[HSE] beta-Si3N4 in P6_3/m, vacancy–C complex (V_N–C_Si), 3-fold Si-coordinated N site, mean distance 1.73 Å, total magnetic moment 0 μB for q = +1 and 1 μB for q = 0 (remark: other motions may carry the capture; such barriers missed their lab check, and real ones can be far lower): Marcus barrier for electron capture in charge state +1 = 0.67 eV
[HSE] monoclinic ZrO2 in P2_1/c, substitutional As on the O site (As_O), 3-fold Zr-coordinated O site, mean distance 2.09 Å, total magnetic moment 1 μB for q = 0 and 0 μB for q = -1 (remark: it has rearranged away from the named sites; one charge is never the lowest (negative U); the host also self-traps holes; such barriers missed their lab check, and real ones can be far lower): Eb (Marcus), hole capture, q = -1 = 1.71 eV
[r²SCAN] zinc-blende ZnS in F-43m, N on S's site, net spin 1 μB at charge +2 and 0 μB at charge +1 (remark: it has rearranged away from the named sites; one charge would lose its carrier to a band; from an extrapolated curve; such barriers missed their lab check, and real ones can be far lower): Marcus barrier for electron capture in charge state +2 = 1.75 eV, classical hole capture barrier at charge +1 from the configuration coordinate diagram = 0.47 eV, Eb (Marcus), hole capture, q = +1 = 0.40 eV
[HISS] baddeleyite-type HfO2, oxygen–hafnium divacancy (V_O–V_Hf), 3-fold Hf-coordinated O site, mean distance 2.08 Å, total magnetic moment 1 μB for q = +1 and 0 μB for q = 0 (remark: the host also self-traps holes; such barriers missed their lab check, and real ones can be far lower): Eb (Marcus), hole capture, q = 0 = 0.01 eV